{"formula": "V2OCl4", "sg": "P-1", "xc": "r2SCAN+U+rVV10", "remark": "the magnetic order is undecided", "maximum local magnetic moment [μB]": 1.53, "magnetic polarization J [T]": 0.33, "energy advantage of parallel spin alignment over the best alternative arrangement [meV per magnetic atom]": 0.0}
{"formula": "Ni2CuC2", "sg": "P-3m1", "xc": "DFT (r2SCAN)", "remark": "the magnetic order is undecided", "total magnetic moment per atom [μB/atom]": 0.28}
{"formula": "ZrNi4Ag", "sg": "F-43m", "xc": "DFT (r2SCAN)", "remark": "the magnetic order is undecided", "total magnetic moment per atom [μB/atom]": 0.00}
{"formula": "V3Re4Mn", "sg": "Im-3m", "xc": "DFT (r2SCAN)", "total magnetic moment per atom [μB/atom]": 0.29}